SCAN predicts that Br substituting for S (next to 1 Cd and 3 Mg) in MgCdS2 (R3m) (1 in 14) (remark: doubtful: it includes the strain energy of another functional's geometry) has a substitution energy of 1.67 eV.

r2SCAN gives As substituting for S (site 2 of 2) in Cd3SSeTe (P3m1) (1 in 6) a substitution energy of 1.96 eV.

PET-OMat-S (machine-learned potential) predicts that Zn substituting for Al (next to 2 Co and 6 Ni) in CoNi2Al3 (P-3m1) (1 in 18) has a substitution energy of 0.81 eV.

PBEsol gives vanadium at the silicon position (site 2 of 2) in kyanite (Al2SiO5) (site fraction 1/4) a substitution energy of 2.42 eV.

r2SCAN+rVV10 gives Sb substituting for Si (site 8 of 9) in GeSi3 (P3m1) (1 in 27) (remark: doubtful: it includes the strain energy of another functional's geometry) a substitution energy of 1.14 eV.

r2SCAN+SOC predicts that boron at the carbon position (next to 6 Ti) in TiVRuC (P-3m1) (site fraction 1/8) (remark: doubtful: it includes the strain energy of another functional's geometry) has a substitution energy of 1.63 eV.

PBEsol gives In substituting for Mo in MoC (P63/mmc) (1 in 18) a substitution energy of 4.48 eV.

WC gives bismuth at the lead position in Pb2SnS3 (P-3m1) (site fraction 1/8) (remark: doubtful: it includes the strain energy of another functional's geometry) a substitution energy of 0.80 eV.

r2SCAN gives indium at the silicon position (next to 1 Nb, 9 Si, 1 Ta and 3 W) in TaNbWSi6 (P2) (site fraction 1/24) (remark: doubtful: it includes the strain energy of another functional's geometry) a substitution energy of 1.79 eV.

rev-vdW-DF2 gives zinc at the antimony position in YGe2SbTe5 (P3m1) (site fraction 1/4) (remark: doubtful) a substitution energy of 0.15 eV.

SevenNet-l3i5 (machine-learned potential) predicts that sulfur at the nitrogen position in Zr2CN (Pmmm) (+3% equibiaxial strain in (100) ∥ cubic {110}, replacing 1 in every 8) has a substitution energy of 0.86 eV.

LAK predicts that In substituting for Sn in SnGe5 (P3m1) (1 in 4) (remark: doubtful: it includes the strain energy of another functional's geometry) has a substitution energy of 0.17 eV.

optB88-vdW predicts that boron at the silicon position (site 1 of 3) in Ge7Si3 (Cm) (site fraction 1/9) (remark: doubtful: it includes the strain energy of another functional's geometry) has a substitution energy of 0.85 eV.

r2SCAN+D3(BJ) gives phosphorus at the sulfur position in CdI2-type hafnium disulphide (site fraction 1/18) a substitution energy of 3.07 eV.

PBE+D4 gives C substituting for N (site 5 of 6) in GaAl5N6 (P3m1) (1 in 24) (remark: doubtful: it includes the strain energy of another functional's geometry) a substitution energy of 3.87 eV.

r2SCAN predicts that zinc at the gallium position (site 1 of 6) in Ga6PAs5 (P3m1) (site fraction 1/18) has a substitution energy of 0.76 eV.

LDA gives oxygen at the nitrogen position in LiCa3MgB3N6 (R-3m) (site fraction 1/12) (remark: doubtful: it includes the strain energy of another functional's geometry) a substitution energy of -1.55 eV.

PET-OMat-S (machine-learned potential) gives silicon at the phosphorus position in Ga2Al2N3P (P3m1) (site fraction 1/4) a substitution energy of 1.42 eV.

SevenNet-l3i5 (machine-learned potential) gives In substituting for Sn in Cu2ZnSnS4 (I-4) (1 in 4) a substitution energy of -0.32 eV.

PBEsol predicts that In substituting for Zr in ZrNbO4 (P-4m2) (1 in 4) has a substitution energy of 4.26 eV.

r2SCAN predicts that gallium at the aluminum position in RbKAl2F8 (Cmmm) (site fraction 1/4) (remark: doubtful: it includes the strain energy of another functional's geometry) has a substitution energy of 3.89 eV.

PET-OMat-S (machine-learned potential) gives bismuth at the vanadium position in HfVTe4 (P2/m) (site fraction 1/4) (remark: doubtful: it includes the strain energy of another functional's geometry) a substitution energy of 1.09 eV.

r2SCAN gives bismuth at the tin position in MgSnSb2 (R3m) (site fraction 1/7) a substitution energy of 0.58 eV.

PBE predicts that chlorine at the sulfur position (site 1 of 2) in Sn2S3Te (Ima2) (site fraction 1/12) has a substitution energy of -0.77 eV.